DFT results

formula, symmetry, method, remark, result
BaSrAg2Zn2, #164, LDA, -, formation energy -0.24 eV per atom
MgPt6Sn, P4/mmm, HSE03+SOC, -, volume 15.6 Å³ per atom
CuIn3P2Te2, #115, r2SCAN, without LO-TO splitting, highest zone-center phonon 310 cm⁻¹
CsLaTe2O8, P-3m1, HSE06, -, calculated band gap 4.84 eV